Calculated properties

NaCa2CeO4 (I4/mmm) / r2SCAN+U shifted to the HSE06 gap / long-wavelength index of refraction: 1.86 / high-frequency relative permittivity: 3.44 / 589 nm refractive index: 1.90 / birefringence in the long-wavelength limit: 0.019 / optical birefringence at 589 nm: 0.029 / direct optical absorption onset E$_{onset}$ at 1 μm⁻¹: 2.58 eV
HSO3F (P212121) / r2SCAN+rVV10 / c-axis electron effective mass: 0.59 m₀ / electron effective mass along a: 0.61 m₀ / electron effective mass along the b axis: 0.68 m₀
Tl$_{2}$CuMnBr$_{5}$ (Cmc2$_{1}$, orthorhombic) / r2SCAN+U+rVV10 shifted to the HSE06 gap / refractive index n along [100] at λ = 589 nm: 2.18 / refractive index along the b axis at 589 nm: 2.17 / n (E ∥ c, λ = 589 nm): 2.14
Tl$_{2}$NpF$_{6}$ (Cmcm, orthorhombic) / r2SCAN+U / on-site magnetic moment m_Np: 2.61 μB